Calculated properties

Formula, Space group, Case, Method, Remark, Surface formation energy [J/m^2]
(100) La5Au2As surface, Pbam, -, r²SCAN+rVV10, -, 0.78
(102) chalcopyrite InAlAs2 surface, -, -, r²SCAN, -, 0.71
LaY3Sc4O12, Pm, (12-1) surface, r²SCAN, -, 1.32
(111) half-Heusler TiCoSb surface, -, nonmagnetic calculation, r²SCAN, may be polar, 1.97
(0001) LiTi2Ir3 surface, P-3m1, -, r²SCAN, -, 2.59
(210) SnGe7 surface, P-43m, -, r²SCAN, -, 1.01
(20-1) Tb3Co2Ge4 surface, C2/m, -, r²SCAN, -, 1.24
(11-20) Cr2Mn3Ga surface, P-3m1, -, r²SCAN, -, 1.49
(110) Ag3B5O9 surface, P2_12_12_1, -, r²SCAN, -, 0.62
(01-12) TiVO3 surface, R3c, -, r²SCAN, may be polar, 1.48
(102) chalcopyrite AgAlS2 surface, -, -, r²SCAN, -, 0.62
(101) MgCdGa surface, Pnma, -, r²SCAN+rVV10, -, 0.88
SmNi2Sn2, P4/nmm, "(111) surface, no spin", r²SCAN, -, 1.29
(101) Gd2CuO4 surface, I4/mmm, -, r²SCAN, -, 1.20
Ti4AlGe7, I-4m2, (114) surface, GGA-PBEsol, -, 1.45
(120) Y2Pd5Ga5 surface, Pmmm, -, r²SCAN, -, 1.27
(001) Bi7AuGe8Te20 surface, Cm, -, r²SCAN+rVV10, -, 0.15
(110) CsAg2BiS3 surface, P2_1/c, -, r²SCAN, -, 0.21
(100) MgSi23 surface, Pm-3n, -, r²SCAN, -, 1.15
Tm4Ir7Ge6, Im-3m, (211) surface, r²SCAN, -, 1.87
La2Zn3Ga5, Ibam, (101) surface, r²SCAN, -, 0.98
ZrNiPb, F-43m, "(110) surface, no spin", r²SCAN+rVV10, -, 2.04
La2Ni3Ir, R-3m, "(11-20) surface, no spin", r²SCAN, perhaps lowered by a distortion, 1.23
(001) La16ReO16Se3S8 surface, Cm, -, r²SCAN, may be polar, 0.65
CuAl2S4, Fd-3m, (310) surface, r²SCAN, perhaps lowered by a distortion, 0.50
(010) Rb16Hg7ZnF32 surface, Pmmm, -, r²SCAN, -, 0.24
(001) LaPt5Ge2 surface, I4/mmm, -, r²SCAN, -, 0.07
LuY15Ag16Se32, P1, (010) surface, r²SCAN, -, 0.53
CrAu4, I4/m, (110) surface, r²SCAN+rVV10, -, 1.59
HgZn3Se4, P-43m, (110) surface, r²SCAN+rVV10, -, 0.47
(021) GdAg3Br6 surface, C2, -, r²SCAN+rVV10, perhaps lowered by a distortion, 0.27
(011) Ag2GeSeS2 surface, Imm2, -, r²SCAN+rVV10, perhaps lowered by a distortion, 0.42